Computed values

Bi3AsS3 (space group P21/m), neutral Bi on the S site (site 2 of 3), 28-atom cell, from the pure elements by HSE06 hybrid DFT (remark: doubtful: it includes the strain energy of another functional's geometry) => defect formation energy 1.84 eV
Ba6PtS5 (space group C2/m), neutral vacant S site (site 3 of 3), 36-atom cell, from the pure elements by r2SCAN meta-GGA => defect formation energy 5.05 eV
Ag5Al (space group P4/mmm), neutral Al-on-Ag antisite (site 3 of 3), 24-atom cell, Ag-rich by AM05 (remark: doubtful: it includes the strain energy of another functional's geometry) => defect formation energy -0.18 eV
Hf5Zn (space group P4/mmm), neutral vacant Zn site, 24-atom cell, Zn-rich by r2SCAN meta-GGA => defect formation energy 1.74 eV
Fr4ZnP2 (space group R-3m), neutral vacant Zn site, 28-atom cell, from the pure elements by DFT (PBEsol) => defect formation energy 2.74 eV
Pt8Au (space group I4/mmm), neutral N interstitial, 27-atom cell, Pt-rich by MACE-MPA-0 (machine-learned potential) => defect formation energy 2.55 eV
MgCoNi2C (space group P4/mmm), neutral vacant Co site, 30-atom cell, from the pure elements by MACE-MPA-0 (machine-learned potential) => defect formation energy 0.95 eV
SrMg2Au4Al (space group R-3m), neutral vacant Mg site, 32-atom cell, from the pure elements by HSE06 hybrid DFT (remark: doubtful: it includes the strain energy of another functional's geometry) => defect formation energy 1.29 eV
Mg3ZrIr4 (space group P4/mmm), neutral Zr vacancy, 32-atom cell, from the pure elements by DFT (PBEsol) => defect formation energy 6.34 eV
In4Ga4SSe7 (space group P1), neutral Se vacancy (site 7 of 7), 32-atom cell, from the pure elements by HSE06+D3(BJ) (remark: doubtful: it includes the strain energy of another functional's geometry) => defect formation energy 2.67 eV
Mo5Ag2 (space group I4/mmm), neutral Mo on the Ag site, 35-atom cell, Ag-rich by r2SCAN meta-GGA => defect formation energy -1.18 eV
Ti2Ir6B (space group P4/mmm), neutral Ir on the Ti site, 36-atom cell, from the pure elements by r²SCAN+SOC (remark: doubtful: it includes the strain energy of another functional's geometry) => defect formation energy 4.83 eV
LaCu2Al3 (space group P6/mmm), neutral La vacancy, 72-atom cell, from the pure elements by DFT (PBEsol) (remark: doubtful) => defect formation energy 4.23 eV
AlB2N3 (space group Pm), neutral vacant Al site (site 1 of 2), 48-atom cell, from the pure elements by SevenNet-0 (machine-learned potential) => defect formation energy 6.97 eV
HfZr2S3Se3, neutral S vacancy (next to 1 Hf and 2 Zr) in a sheet, 27-atom cell, from the pure elements by PET-OMat-S+D3(BJ) (machine-learned potential) => defect formation energy 3.46 eV
CaZnAsH (space group R-3m), neutral Ca interstitial, 56-atom cell, from the pure elements by r²SCAN+D3(BJ) => defect formation energy 2.41 eV
La2RhNi3Si4 (space group P-4m2), neutral interstitial O atom, 30-atom cell, from the pure elements by HSE06 hybrid DFT (remark: doubtful: it includes the strain energy of another functional's geometry) => defect formation energy -2.90 eV
ordered Ga0.5Al0.5As (space group P3m1), neutral vacant As site (site 2 of 6), 36-atom cell, from the pure elements by r2SCAN meta-GGA => defect formation energy 3.75 eV
Ag2GaAl6 (space group C2/m), neutral Ga on the Al site (next to 4 Ag, 7 Al and 1 Ga), 27-atom cell, from the pure elements by DFT (PBEsol) => defect formation energy -0.01 eV
Ti2CoAl2 (space group I4mm), neutral vacant Al site (4-fold site), 25-atom cell, from the pure elements by r2SCAN meta-GGA => defect formation energy 3.41 eV
Sc2TaNbO8 (space group P2), neutral O vacancy (site 4 of 4), 24-atom cell, from the pure elements by r2SCAN meta-GGA => defect formation energy 7.09 eV
In2GaP3 (space group Cm), neutral vacant P site (site 1 of 6), 36-atom cell, from the pure elements by MACE-MPA-0 (machine-learned potential) => defect formation energy 2.39 eV
CsK2InCl6 (space group R3), neutral K on the Cs site, 40-atom cell, from the pure elements by DFT (PBEsol) => defect formation energy 0.15 eV
TiPt (space group P4/mmm), neutral O interstitial, 32-atom cell, Ti-rich by HSE06 hybrid DFT (remark: doubtful: it includes the strain energy of another functional's geometry) => defect formation energy -2.78 eV